First-principles data

exchange reaction GaH$_2$F(g) + SiH$_4$(g) → GaH$_3$(g) + SiH$_3$F(g) by ωB97M-V//ωB97X-D3(BJ) => ratio of the Eckart tunneling-corrected to the uncorrected rate constant for the highest TS at 100 °C 1.1, ratio of the Eckart tunneling-corrected to the uncorrected rate constant for the highest TS at 200 °C 1, ratio of the Eckart tunneling-corrected to the uncorrected rate constant for the highest TS at 300 °C 1, ratio of the Eckart tunneling-corrected to the uncorrected rate constant for the highest TS at 400 °C 1
protonolysis reaction WO$_2$ClI(g) + HI(g) → WO$_2$I$_2$(g) + HCl(g) by ωB97M-V//ωB97X-D3(BJ) => ratio of the Eckart tunneling-corrected to the uncorrected rate constant for the highest TS at 100 °C 1.3, ratio of the Eckart tunneling-corrected to the uncorrected rate constant for the highest TS at 200 °C 1.2, ratio of the Eckart tunneling-corrected to the uncorrected rate constant for the highest TS at 300 °C 1.1, ratio of the Eckart tunneling-corrected to the uncorrected rate constant for the highest TS at 400 °C 1.1
gas-phase protolysis Pt(CH3)(cod)(OH) + H2O → Pt(cod)(OH)2 + CH4, cod: 1,5-cyclooctadiene by ωB97M-V//ωB97X-D3(BJ) => ratio of the Eckart tunneling-corrected to the uncorrected rate constant for the highest TS at 100 °C 5.8, ratio of the Eckart tunneling-corrected to the uncorrected rate constant for the highest TS at 200 °C 2.6, ratio of the Eckart tunneling-corrected to the uncorrected rate constant for the highest TS at 300 °C 1.8, ratio of the Eckart tunneling-corrected to the uncorrected rate constant for the highest TS at 400 °C 1.5
exchange reaction Pt(CH$_3$)$_2$F$_4$(g) + Al(CH$_3$)$_3$(g) → Pt(CH$_3$)$_3$F$_3$(g) + Al(CH$_3$)$_2$F(g) by ωB97M-V//ωB97X-D3(BJ) => ratio of the Eckart tunneling-corrected to the uncorrected rate constant for the highest TS at 100 °C 1, ratio of the Eckart tunneling-corrected to the uncorrected rate constant for the highest TS at 200 °C 1, ratio of the Eckart tunneling-corrected to the uncorrected rate constant for the highest TS at 300 °C 1, ratio of the Eckart tunneling-corrected to the uncorrected rate constant for the highest TS at 400 °C 1
Co(acac)2(g) + HI(g) → Co(acac)I(g) + Hacac(g), Hacac: acetylacetone (enol), acac: acetylacetonate by ωB97M-V//ωB97X-D3(BJ) => ratio of the Eckart tunneling-corrected to the uncorrected rate constant for the highest TS at 100 °C 1, ratio of the Eckart tunneling-corrected to the uncorrected rate constant for the highest TS at 200 °C 1, ratio of the Eckart tunneling-corrected to the uncorrected rate constant for the highest TS at 300 °C 1, ratio of the Eckart tunneling-corrected to the uncorrected rate constant for the highest TS at 400 °C 1
Co(acac)2(g) + NH$_2$(g) → Co(CH$_3$C(O)CHC(CH$_2$)O)(acac)(g) + NH$_3$(g), acac: acetylacetonate by ωB97M-V//ωB97X-D3(BJ) => ratio of the Eckart tunneling-corrected to the uncorrected rate constant for the highest TS at 100 °C 8, ratio of the Eckart tunneling-corrected to the uncorrected rate constant for the highest TS at 200 °C 3.5, ratio of the Eckart tunneling-corrected to the uncorrected rate constant for the highest TS at 300 °C 2.4, ratio of the Eckart tunneling-corrected to the uncorrected rate constant for the highest TS at 400 °C 1.9
protonolysis reaction TiBr$_4$(g) + CH$_3$SH(g) → Ti(CH$_3$S)Br$_3$(g) + HBr(g) by ωB97M-V//ωB97X-D3(BJ) => ratio of the Eckart tunneling-corrected to the uncorrected rate constant for the highest TS at 100 °C 1.1, ratio of the Eckart tunneling-corrected to the uncorrected rate constant for the highest TS at 200 °C 1, ratio of the Eckart tunneling-corrected to the uncorrected rate constant for the highest TS at 300 °C 1, ratio of the Eckart tunneling-corrected to the uncorrected rate constant for the highest TS at 400 °C 1
gas-phase ligand-exchange reaction Hf(N(CH$_3$)$_2$)4 + BCl$_3$ → Hf(N(CH$_3$)$_2$)3Cl + BCl$_2$N(CH$_3$)$_2$ by ωB97M-V//ωB97X-D3(BJ) => ratio of the Eckart tunneling-corrected to the uncorrected rate constant for the highest TS at 100 °C 1, ratio of the Eckart tunneling-corrected to the uncorrected rate constant for the highest TS at 200 °C 1, ratio of the Eckart tunneling-corrected to the uncorrected rate constant for the highest TS at 300 °C 1, ratio of the Eckart tunneling-corrected to the uncorrected rate constant for the highest TS at 400 °C 1
protonolysis reaction Ta(NH$_2$)$_2$Cl$_3$(g) + NH$_3$(g) → Ta(NH$_2$)$_3$Cl$_2$(g) + HCl(g) by ωB97M-V//ωB97X-D3(BJ) => ratio of the Eckart tunneling-corrected to the uncorrected rate constant for the highest TS at 100 °C 1, ratio of the Eckart tunneling-corrected to the uncorrected rate constant for the highest TS at 200 °C 1, ratio of the Eckart tunneling-corrected to the uncorrected rate constant for the highest TS at 300 °C 1, ratio of the Eckart tunneling-corrected to the uncorrected rate constant for the highest TS at 400 °C 1
protonolysis reaction ZrF$_4$ + HN(CH$_3$)$_2$ → Zr(N(CH$_3$)$_2$)F$_3$ + HF in the gas phase by ωB97M-V//ωB97X-D3(BJ) => ratio of the Eckart tunneling-corrected to the uncorrected rate constant for the highest TS at 100 °C 1, ratio of the Eckart tunneling-corrected to the uncorrected rate constant for the highest TS at 200 °C 1, ratio of the Eckart tunneling-corrected to the uncorrected rate constant for the highest TS at 300 °C 1, ratio of the Eckart tunneling-corrected to the uncorrected rate constant for the highest TS at 400 °C 1
gas-phase silylation reaction SiH$_2$I$_2$ + SiH$_2$Cl$_2$ → SiH$_2$ISiHCl$_2$ + HI by ωB97M-V//ωB97X-D3(BJ) => ratio of the Eckart tunneling-corrected to the uncorrected rate constant for the highest TS at 100 °C 1.6, ratio of the Eckart tunneling-corrected to the uncorrected rate constant for the highest TS at 200 °C 1.3, ratio of the Eckart tunneling-corrected to the uncorrected rate constant for the highest TS at 300 °C 1.2, ratio of the Eckart tunneling-corrected to the uncorrected rate constant for the highest TS at 400 °C 1.1
the gas-phase protolysis MoO2(acac)2 + HCOOH → MoO2(HCOO)(acac) + Hacac, Hacac: acetylacetone (enol), acac: acetylacetonate by ωB97M-V//ωB97X-D3(BJ) => ratio of the Eckart tunneling-corrected to the uncorrected rate constant for the highest TS at 100 °C 1, ratio of the Eckart tunneling-corrected to the uncorrected rate constant for the highest TS at 200 °C 1, ratio of the Eckart tunneling-corrected to the uncorrected rate constant for the highest TS at 300 °C 1, ratio of the Eckart tunneling-corrected to the uncorrected rate constant for the highest TS at 400 °C 1
the gas-phase oxidative addition Ir(hfac)(CO)2 + H2O → IrH(hfac)(OH)(CO)2, hfac: hexafluoroacetylacetonate by ωB97M-V//ωB97X-D3(BJ) => ratio of the Eckart tunneling-corrected to the uncorrected rate constant for the highest TS at 100 °C 4.1, ratio of the Eckart tunneling-corrected to the uncorrected rate constant for the highest TS at 200 °C 2.2, ratio of the Eckart tunneling-corrected to the uncorrected rate constant for the highest TS at 300 °C 1.7, ratio of the Eckart tunneling-corrected to the uncorrected rate constant for the highest TS at 400 °C 1.4